First-principles data

r2SCAN + a Boltzmann size-effect model gives blue gold (AuIn2) ((110) top surface, current along [1-10], single crystal with fully diffuse surfaces) (remark: not checked against measurements; its bulk resistivity comes from a calculation that missed its lab check) a square-wire resistivity at 295 K (5 nm wide) of 31.6 μΩ cm, a square-wire resistivity at 295 K (10 nm wide) of 19.4 μΩ cm and a square-wire resistivity at 295 K (20 nm wide) of 13.3 μΩ cm.
r2SCAN with spin–orbit coupling + a Boltzmann size-effect model gives B2Ta3 [#127] (averaged over orientations, single crystal with fully diffuse surfaces) (remark: not checked against measurements; its bulk resistivity comes from a calculation that missed its lab check) a square-wire resistivity at 295 K (5 nm wide) of 43.0 μΩ cm, a square-wire resistivity at 295 K (10 nm wide) of 26.6 μΩ cm, a square-wire resistivity at 295 K (20 nm wide) of 18.2 μΩ cm and a square-wire resistivity at 295 K (50 nm wide) of 13.2 μΩ cm.
r2SCAN + a Boltzmann size-effect model predicts that NiAs-type CuSn [P63/mmc] ((11-20) top surface, current in that plane and perpendicular to [0001], single crystal with fully diffuse surfaces) (remark: not checked against measurements; its bulk resistivity comes from a calculation that missed its lab check) has a square-wire resistivity at 295 K (5 nm wide) of 23.7 μΩ cm, a square-wire resistivity at 295 K (10 nm wide) of 14.5 μΩ cm and a square-wire resistivity at 295 K (20 nm wide) of 9.86 μΩ cm.
r2SCAN + a Boltzmann size-effect model predicts that Al5Mo [#167] ((10-11) top surface, current in that plane and perpendicular to [-12-10], single crystal with fully diffuse surfaces) (remark: not checked against measurements; its bulk resistivity comes from a calculation that missed its lab check) has a square-wire resistivity at 295 K (5 nm wide) of 62.4 μΩ cm, a square-wire resistivity at 295 K (10 nm wide) of 40.9 μΩ cm and a square-wire resistivity at 295 K (20 nm wide) of 29.7 μΩ cm.
r2SCAN + a Boltzmann size-effect model gives Pd5Sr [#191] (averaged over orientations, single crystal with fully diffuse surfaces) (remark: not checked against measurements; its bulk resistivity comes from a calculation that missed its lab check) a square-wire resistivity at 295 K (5 nm wide) of 43.6 μΩ cm, a square-wire resistivity at 295 K (10 nm wide) of 31.9 μΩ cm, a square-wire resistivity at 295 K (20 nm wide) of 26.0 μΩ cm and a square-wire resistivity at 295 K (50 nm wide) of 22.5 μΩ cm.
r2SCAN + a Boltzmann size-effect model gives L12 Rh3Ti ((001) top surface, current along [100], single crystal with fully diffuse surfaces) (remark: not checked against measurements; its bulk resistivity comes from a calculation that missed its lab check) a square-wire resistivity at 295 K (5 nm wide) of 25.5 μΩ cm, a square-wire resistivity at 295 K (10 nm wide) of 18.8 μΩ cm and a square-wire resistivity at 295 K (20 nm wide) of 15.3 μΩ cm.
r2SCAN + a Boltzmann size-effect model predicts that cubic Laves phase Al2Lu [#227] ((001) top surface, current in that plane and perpendicular to [110], single crystal with fully diffuse surfaces) (remark: not checked against measurements; its bulk resistivity comes from a calculation that missed its lab check) has a square-wire resistivity at 295 K (5 nm wide) of 49.0 μΩ cm, a square-wire resistivity at 295 K (10 nm wide) of 34.6 μΩ cm and a square-wire resistivity at 295 K (20 nm wide) of 27.3 μΩ cm.
r2SCAN with spin–orbit coupling + a Boltzmann size-effect model gives Pd5AgP [P4/mmm] (averaged over orientations, single crystal with fully diffuse surfaces) (remark: not checked against measurements; its bulk resistivity comes from a calculation that missed its lab check) a square-wire resistivity at 295 K (5 nm wide) of 36.6 μΩ cm, a square-wire resistivity at 295 K (10 nm wide) of 23.2 μΩ cm, a square-wire resistivity at 295 K (20 nm wide) of 16.4 μΩ cm and a square-wire resistivity at 295 K (50 nm wide) of 12.4 μΩ cm.
r2SCAN + a Boltzmann size-effect model gives niobium ((001) top surface, current along [100], single crystal with fully diffuse surfaces) (remark: not checked against measurements; the phonons aren't converged) a square-wire resistivity at 295 K (5 nm wide) of 28.6 μΩ cm, a square-wire resistivity at 295 K (10 nm wide) of 23.9 μΩ cm and a square-wire resistivity at 295 K (20 nm wide) of 21.6 μΩ cm.
r2SCAN + a Boltzmann size-effect model gives beta-brass (CuZn) ((001) top surface, current in that plane and perpendicular to [100], single crystal with fully diffuse surfaces) (remark: not checked against measurements; its bulk resistivity comes from a calculation that missed its lab check) a square-wire resistivity at 295 K (5 nm wide) of 15.7 μΩ cm, a square-wire resistivity at 295 K (10 nm wide) of 9.96 μΩ cm and a square-wire resistivity at 295 K (20 nm wide) of 7.00 μΩ cm.
r2SCAN + a Boltzmann size-effect model gives TiB [Pnma] ((010) top surface, current in that plane and perpendicular to [001], single crystal with fully diffuse surfaces) (remark: not checked against measurements; its bulk resistivity comes from a calculation that missed its lab check) a square-wire resistivity at 295 K (5 nm wide) of 68.6 μΩ cm, a square-wire resistivity at 295 K (10 nm wide) of 46.5 μΩ cm and a square-wire resistivity at 295 K (20 nm wide) of 35.6 μΩ cm.
PBEsol + a Boltzmann size-effect model gives B3Nb2 [#63] (averaged over orientations, single crystal with fully diffuse surfaces) (remark: not checked against measurements; its bulk resistivity comes from a calculation that missed its lab check) a square-wire resistivity at 295 K (5 nm wide) of 33.4 μΩ cm, a square-wire resistivity at 295 K (10 nm wide) of 22.2 μΩ cm, a square-wire resistivity at 295 K (20 nm wide) of 16.4 μΩ cm and a square-wire resistivity at 295 K (50 nm wide) of 13.1 μΩ cm.
r2SCAN + a Boltzmann size-effect model gives Mn5Si3-type pentatitanium trisilicide ((10-10) top surface, current along [0001], single crystal with fully diffuse surfaces) (remark: not checked against measurements; its bulk resistivity comes from a calculation that missed its lab check) a square-wire resistivity at 295 K (5 nm wide) of 43.0 μΩ cm, a square-wire resistivity at 295 K (10 nm wide) of 36.8 μΩ cm and a square-wire resistivity at 295 K (20 nm wide) of 33.5 μΩ cm.
r2SCAN + a Boltzmann size-effect model gives B2 ruthenium monosilicide ((111) top surface, current in that plane and perpendicular to [10-1], single crystal with fully diffuse surfaces) (remark: not checked against measurements; its bulk resistivity comes from a calculation that missed its lab check) a square-wire resistivity at 295 K (5 nm wide) of 36.7 μΩ cm, a square-wire resistivity at 295 K (10 nm wide) of 21.0 μΩ cm and a square-wire resistivity at 295 K (20 nm wide) of 12.9 μΩ cm.
r2SCAN + a Boltzmann size-effect model predicts that BPd2 [#58] (averaged over orientations, single crystal with fully diffuse surfaces) (remark: not checked against measurements; its bulk resistivity comes from a calculation that missed its lab check) has a square-wire resistivity at 295 K (5 nm wide) of 44.3 μΩ cm, a square-wire resistivity at 295 K (10 nm wide) of 28.7 μΩ cm, a square-wire resistivity at 295 K (20 nm wide) of 20.8 μΩ cm and a square-wire resistivity at 295 K (50 nm wide) of 16.2 μΩ cm.
RPBE + a Boltzmann size-effect model predicts that Be2Ta3 [#127] (averaged over orientations, single crystal with fully diffuse surfaces) (remark: not checked against measurements; its bulk resistivity comes from a calculation that missed its lab check; the phonons aren't converged) has a square-wire resistivity at 295 K (5 nm wide) of 54.2 μΩ cm, a square-wire resistivity at 295 K (10 nm wide) of 43.8 μΩ cm, a square-wire resistivity at 295 K (20 nm wide) of 38.8 μΩ cm and a square-wire resistivity at 295 K (50 nm wide) of 36.0 μΩ cm.
RPBE + a Boltzmann size-effect model predicts that CPbTi2 MAX phase (averaged over orientations, single crystal with fully diffuse surfaces) (remark: not checked against measurements; its bulk resistivity comes from a calculation that missed its lab check) has a square-wire resistivity at 295 K (5 nm wide) of 77.7 μΩ cm, a square-wire resistivity at 295 K (10 nm wide) of 54.7 μΩ cm, a square-wire resistivity at 295 K (20 nm wide) of 43.4 μΩ cm and a square-wire resistivity at 295 K (50 nm wide) of 37.0 μΩ cm.
r2SCAN + a Boltzmann size-effect model predicts that ThCr2Si2-type Ir2Si2Y ((110) top surface, current along [1-11], single crystal with fully diffuse surfaces) (remark: not checked against measurements; its bulk resistivity comes from a calculation that missed its lab check) has a square-wire resistivity at 295 K (5 nm wide) of 39.8 μΩ cm, a square-wire resistivity at 295 K (10 nm wide) of 27.3 μΩ cm and a square-wire resistivity at 295 K (20 nm wide) of 20.8 μΩ cm.
r2SCAN + a Boltzmann size-effect model predicts that Al2NiSc [#63] ((101) top surface, current along [10-1], single crystal with fully diffuse surfaces) (remark: not checked against measurements; its bulk resistivity comes from a calculation that missed its lab check) has a square-wire resistivity at 295 K (5 nm wide) of 60.3 μΩ cm, a square-wire resistivity at 295 K (10 nm wide) of 40.6 μΩ cm and a square-wire resistivity at 295 K (20 nm wide) of 30.5 μΩ cm.
r2SCAN + a Boltzmann size-effect model gives LuRu [#221] ((110) top surface, current along [001], single crystal with fully diffuse surfaces) (remark: not checked against measurements; its bulk resistivity comes from a calculation that missed its lab check) a square-wire resistivity at 295 K (5 nm wide) of 16.9 μΩ cm, a square-wire resistivity at 295 K (10 nm wide) of 11.9 μΩ cm and a square-wire resistivity at 295 K (20 nm wide) of 9.36 μΩ cm.
r2SCAN + a Boltzmann size-effect model gives Al3Pt2 [#164] ((11-20) top surface, current along [0001], single crystal with fully diffuse surfaces) (remark: not checked against measurements; its bulk resistivity comes from a calculation that missed its lab check) a square-wire resistivity at 295 K (5 nm wide) of 52.1 μΩ cm, a square-wire resistivity at 295 K (10 nm wide) of 32.7 μΩ cm and a square-wire resistivity at 295 K (20 nm wide) of 21.7 μΩ cm.
r2SCAN + a Boltzmann size-effect model gives YNi2Si2 [I4/mmm] (averaged over orientations, single crystal with fully diffuse surfaces) (remark: not checked against measurements; its bulk resistivity comes from a calculation that missed its lab check) a square-wire resistivity at 295 K (5 nm wide) of 40.0 μΩ cm, a square-wire resistivity at 295 K (10 nm wide) of 28.9 μΩ cm, a square-wire resistivity at 295 K (20 nm wide) of 23.2 μΩ cm and a square-wire resistivity at 295 K (50 nm wide) of 19.9 μΩ cm.
r2SCAN + a Boltzmann size-effect model predicts that Au5Sr [#191] ((0001) top surface, current in that plane and perpendicular to [11-20], single crystal with fully diffuse surfaces) (remark: not checked against measurements; its bulk resistivity comes from a calculation that missed its lab check) has a square-wire resistivity at 295 K (5 nm wide) of 59.0 μΩ cm, a square-wire resistivity at 295 K (10 nm wide) of 41.0 μΩ cm and a square-wire resistivity at 295 K (20 nm wide) of 31.6 μΩ cm.
r2SCAN + a Boltzmann size-effect model predicts that In3Ni2 [#164] ((0001) top surface, current along [11-20], single crystal with fully diffuse surfaces) (remark: not checked against measurements; its bulk resistivity comes from a calculation that missed its lab check) has a square-wire resistivity at 295 K (5 nm wide) of 31.2 μΩ cm, a square-wire resistivity at 295 K (10 nm wide) of 18.8 μΩ cm and a square-wire resistivity at 295 K (20 nm wide) of 12.4 μΩ cm.